Computed values

- SrMgCl4 [I4_1/a]: r2SCAN+rVV10 magnetic moment per atom 0.0 Bohr magnetons per atom